Computed values

rhombohedral Ni₆HfSi₄ [R3̄m, #166], (011̄2) surface
functional: r²SCAN
E_vac − E_F: 4.5 eV

Rb2LiFeF6 [Fm-3m]
functional: r2SCAN+U
volumetric mass density: 4.19 g cm⁻³
decomposition energy ΔE_d (compound minus competing phases): -7 meV per atom

AlSiTe [R-3m], (0001) surface
functional: the study of adsorption in HSE06+D4 (starting from r2SCAN's structures)
remark: at this coverage
H adsorption energy (HSE06+D4): 1.43 eV

tetragonal Co₈Sr₈O₂₃ [I4/mmm, #139]
functional: r²SCAN
remark: the magnetic order is undecided
largest atom-resolved magnetic moment: 2.29 μB
saturation magnetization: 0.47 T
Fermi-level spin polarization magnitude: 6 %

orthorhombic GaBa₂N [Pnma, #62], (1 1 0) surface
functional: r²SCAN
surface energy: 0.5 J/m²

orthorhombic Mg₂AgF₅ [Cmcm, #63], (0 2 1) surface
functional: r²SCAN
valence band maximum below the vacuum level: 6.0 eV

pyrochlore Sn₂Tm₂O₇
functional: HSE06
remark: 4f levels left out
calculated minimum vertical gap between the valence and conduction bands: 4.50 eV

monoclinic Ca₅Sb₂Te₂ [C2/m, #12]
functional: G0W0@r2SCAN (with r2SCAN's spin-orbit coupling added)
calculated direct bandgap E_g,dir (G0W0 with SOC): 1.29 eV
smallest vertical gap minus band gap by single-shot GW including spin-orbit effects: 0.00 eV

tetragonal Ga₅NiSc [P4/mmm, #123]
functional: r²SCAN
volume per atom: 16 Å^3/atom

Ca3Fe2Si4O14 [P21/c]
functional: r2SCAN+U
formation energy per atom: -2.9 eV per atom

orthorhombic CrMgLuS₄ [Imma, #74]
functional: r2SCAN+rVV10
volume per atom: 21 Å^3/atom

Sr3WO6 [P21/c]
functional: HSE06
calculated minimum vertical gap between the valence and conduction bands: 4.74 eV